[HSE06 on r2SCAN geometries] amorphous Ga-Zn-O with Ga:Zn = 1:2, Zn atom (bonded to 4 O; 2.44 Å from the defect) at interstitial H (charge -1; as a hydroxyl; nearest metals Ga at 2.4 Å, Zn at 2.4 Å, Zn at 2.5 Å, Zn at 2.6 Å and Zn at 2.7 Å) (remark: such values missed their lab check; a learned potential made the glass; metals trap two of the electrons, and in HSE06 such forms are almost never as stable as charge +1): ⁶⁷Zn C_Q = 31.3 MHz
[LAK on r2SCAN geometries] amorphous Ga-Zn-O with Ga:Zn = 1:5, Zn atom (bonded to 4 O; 3.45 Å from the defect) at interstitial H (charge -1; as H on metal; nearest metals Zn at 1.6 Å, Zn at 1.7 Å, Ga at 3.3 Å, Zn at 3.4 Å and Zn at 3.5 Å) (remark: such values missed their lab check; a learned potential made the glass; usually not the lowest form at this charge; includes a lasting rearrangement of the glass; the sign means little, as η is near 1): ⁶⁷Zn C_Q = 23.0 MHz
[LAK on r2SCAN geometries] amorphous In-Zn oxide (In:Zn = 1:3), Zn atom (bonded to 4 O; 3.93 Å from the defect) at an O vacancy with one H 4.1 Å away (charge -1; as H on metal; the missing O was bonded to 1 In and 3 Zn; the metals nearest to the vacant site are In at 1.4 Å, Zn at 1.8 Å, Zn at 2.1 Å, Zn at 2.7 Å and Zn at 3.3 Å) (remark: such values missed their lab check; a learned potential made the glass; it may ionize in a larger cell; metals trap two of the electrons, and in HSE06 such forms are almost never as stable as charge +1): ⁶⁷Zn C_Q = 16.3 MHz
[r2SCAN] amorphous In-Zn-O with In:Zn = 1:2, Zn atom (bonded to 4 O; 3.80 Å from the defect) (the lower in coupling of 2 such) at an O vacancy holding one H (charge +1; as H on metal; the missing O was bonded to 2 In and 2 Zn; nearest metals Zn at 1.9 Å, In at 2.0 Å, Zn at 2.3 Å, In at 2.4 Å and Zn at 3.3 Å) (remark: such values missed their lab check; a learned potential made the glass): ⁶⁷Zn C_Q = 25.2 MHz, quadrupolar asymmetry = 0.41